Simulation summary

DFT-r2SCAN gives an In atom (bonded to 5 O; 3.38 Å from the defect) at an O vacancy holding two H (charge 0; as two H on metals; the missing O was bonded to 1 In and 2 Ga; nearest metals Ga at 1.6 Å, In at 2.2 Å, Ga at 2.5 Å, Zn at 2.9 Å and Ga at 3.6 Å) in amorphous InGaZnO4 of low density (5.53 g/cm³) (remark: not checked against measurements; a learned potential made the glass; with the core hole its sign may differ) an initial-state In 1s binding energy relative to the average for indium in the defect-free film of -0.52 eV and a defect-induced initial-state shift in the In 1s binding energy of the same atom of -0.26 eV.